Computed values

Within WC, Lu (P6₃/mmc) is found to have a density of states within about 0.4 eV of the Fermi energy of 1.535 states/eV per atom.
SbRh3 (Pm-3m) was studied in r²SCAN+rVV10 (remark: doubtful: the average over energy may be far from the value at the Fermi level itself, and can even change the other way), where its density of states within about 0.4 eV of the Fermi energy equals 0.641 states/eV per atom.
Within WC, Ti2CrCo (P4/mmm) is found to have a density of states within about 0.4 eV of the Fermi energy of 0.967 states/eV per atom.
B2 Ge1 P1 Ti4 (P-6m2) was studied in LAK, where its density of states within about 0.4 eV of the Fermi energy equals 0.409 states/eV per atom.
Within BEEF-vdW, Ge3 Si1 Zr2 (Amm2) is found to have a density of states within about 0.4 eV of the Fermi energy of 0.768 states/eV per atom.
Ge1 Ni2 Si1 Zr1 (P4/mmm) (2 + 2 superlattice) was studied in r²SCAN-L, where its density of states within about 0.4 eV of the Fermi energy equals 0.630 states/eV per atom.
In1 Sn1 (P4/mmm) (1 + 1 superlattice) was studied in HSE12s, where its density of states within about 0.4 eV of the Fermi energy equals 0.440 states/eV per atom.
Co1 Fe1 Hf2 Ni2 Zr2 (Amm2) (1 + 1 superlattice) was studied in optB86b-vdW, where its density of states within about 0.4 eV of the Fermi energy equals 0.861 states/eV per atom.